PET-OMAD-S (machine-learned potential) run on PbHgSTe (Pmm2) finished: formation energy from the elements = -0.19 eV/atom
r²SCAN run on PbGa2S2Se2 (Cccm) finished: formation energy from the elements = -0.76 eV/atom
r2SCAN+SOC run on Ti2VPt (P4/mmm) finished: formation energy from the elements = -0.57 eV/atom
r²SCAN run on CrMo (Fd-3m) finished: formation energy from the elements = 0.25 eV/atom
RPA@r2SCAN run on NaKH2 (R3m) finished: formation energy from the elements = -0.22 eV/atom
PET-OMAD-S (machine-learned potential) run on TlCu3S2 (P-3m1) finished: formation energy from the elements = -0.17 eV/atom [experimental value: TlCu3S2 (C2/m): formation enthalpy -145.8 kJ/mol (298 K, EMF)]
r²SCAN run on In2Te3 (I4_1md) finished: formation energy from the elements = -0.44 eV/atom [experimental value: In2Te3 (F-43m): formation enthalpy -45.8 kcal/mol (298 K)]
rMS-RPBEl run on Pb2IrRhN2 (Pmmm) finished: formation energy from the elements = 0.64 eV/atom
r²SCAN run on ZrPtO4 (I4_1md) finished: formation energy from the elements = -2.10 eV/atom
r²SCAN run on Sc2AgAl (P4/mmm) finished: formation energy from the elements = -0.39 eV/atom
r2SCAN+rVV10 run on IrCu8 (I4/mmm) finished: formation energy from the elements = 0.05 eV/atom
rev-vdW-DF2 run on Zr2AgZn (P4/mmm) finished: formation energy from the elements = -0.17 eV/atom
PBEsol run on ScPtPd2 (P4/mmm) finished: formation energy from the elements = -0.93 eV/atom
PBEsol run on Sc2In3N5 (Imm2) finished: formation energy from the elements = -0.67 eV/atom
r2SCAN+rVV10 run on Pt3Se4S2 (C2/m) (remark: doubtful: it includes the strain energy of another functional's geometry) finished: formation energy from the elements = -0.46 eV/atom
r²SCAN run on SrCu2GeP (I4mm) finished: formation energy from the elements = -0.54 eV/atom
rVV10 run on In4Al2PSb5 (P3m1) finished: formation energy from the elements = -0.08 eV/atom
PET-MAD-S 1.6 (machine-learned potential) run on Ca3MgRh4N4 (I-42m) finished: formation energy from the elements = -0.65 eV/atom
PBEsol run on Ir2Si (Fm-3m) finished: formation energy from the elements = -0.47 eV/atom
PBEsol run on Zr3Ti3MgSe2 (P-62m) finished: formation energy from the elements = -0.56 eV/atom
PBEsol+SOC run on LaPt2Al2 (P4/mmm) (remark: doubtful: it includes the strain energy of another functional's geometry) finished: formation energy from the elements = -0.99 eV/atom
optB88-vdW run on Co5Ni (P4/mmm) (remark: doubtful: it includes the strain energy of another functional's geometry) finished: formation energy from the elements = 0.01 eV/atom
RPA@r2SCAN run on ZrPd2In (Fm-3m) finished: formation energy from the elements = -0.77 eV/atom
MACE-MPA-0+D3(BJ) (machine-learned potential) run on Ba3SiSe5 (I4/mcm) finished: formation energy from the elements = -1.60 eV/atom
HSE06 run on AgAl4 (R-3m) finished: formation energy from the elements = -0.02 eV/atom
SevenNet-0 (machine-learned potential) run on YIn5Bi2O14 (C2/m) finished: formation energy from the elements = -1.54 eV/atom
PBEsol run on LaRhSn3 (I4mm) finished: formation energy from the elements = -0.70 eV/atom
r²SCAN run on KRbSrZn2Se4 (Cm) finished: formation energy from the elements = -1.39 eV/atom
rVV10 run on C2FNO (P-1) finished: formation energy from the elements = -0.52 eV/atom
LDA run on Zn4STe3 (R3m) (remark: doubtful: it includes the strain energy of another functional's geometry) finished: formation energy from the elements = -0.45 eV/atom
r²SCAN run on Sr2Pd2SbAs (C2/m) finished: formation energy from the elements = -1.05 eV/atom
r2SCAN+D3(BJ)-ATM run on Ba3Be3AsP2H3 (R3) finished: formation energy from the elements = -0.83 eV/atom